{"compound": "Mg2 S1 Te2 Zn1", "space_group": "#44", "method": "PBEsol+D3", "lowest optical phonon at the zone centre (negative if imaginary) [cm⁻¹]": 31.42}
{"compound": "Cd3 Hg2 Mg1 Se6", "space_group": "#156", "method": "PET-OMAD-S (machine-learned potential)", "elastic constant C44 [GPa]": 11.28, "Poisson's ratio (Hill average)": 0.380, "longitudinal speed of sound in a polycrystal [km/s]": 3.316, "transverse speed of sound in a polycrystal [km/s]": 1.461, "elastic Debye temperature [K]": 161.6}
{"compound": "hcp Ir", "space_group": "P63/mmc", "method": "PBEsol", "density of states within about 0.2 eV of the Fermi level [states/eV per atom]": 1.156, "mean Fermi velocity [10⁵ m/s]": 5.362}
{"compound": "ordered Cu₂Sn₀.₅Si₀.₅S₃", "space_group": "#8", "system": "(001)-plane biaxial strain: -3.6%", "method": "r2SCAN", "remark": "without LO-TO splitting", "top optical phonon [cm⁻¹]": 552}
{"compound": "RuGe", "space_group": "Pnma", "method": "OFR2", "volume [Å³ per atom]": 14.6}
{"compound": "Hg4Se3Te", "space_group": "R3m", "system": "+2.4% biaxial strain in the (11-20) plane", "method": "PBEsol", "calculated band gap [eV]": 0.00}
{"compound": "tetraindium tritelluride", "space_group": "#166", "method": "r2SCAN", "density of states within about 0.2 eV of the Fermi level [states/eV per atom]": 0.460}
{"compound": "Ag2 Sn1 Te4 Zn1", "space_group": "#82", "system": "+2.25% biaxial strain in (001), no Poisson relaxation", "method": "r2SCAN", "remark": "without LO-TO splitting", "top optical phonon [cm⁻¹]": 169}
{"compound": "ordered LiTe₀.₇₅S₀.₂₅", "space_group": "#1", "method": "evGW0@r2SCAN", "calculated band gap [eV]": 1.89}
{"compound": "Al1 B8 Mo2 Ta1", "space_group": "#191", "method": "PBEsol", "remark": "without LO-TO splitting", "top optical phonon [cm⁻¹]": 891}
{"compound": "BaSrPdGa", "space_group": "R3m", "system": "at 2 GPa", "method": "PBEsol", "density of states within about 0.2 eV of the Fermi level [states/eV per atom]": 0.976, "mean Fermi velocity [10⁵ m/s]": 3.151}
{"compound": "MgSbO2F", "space_group": "P21/m", "system": "+2% uniaxial strain along [001], other dimensions held", "method": "vdW-DF", "calculated smallest direct gap [eV]": 3.494}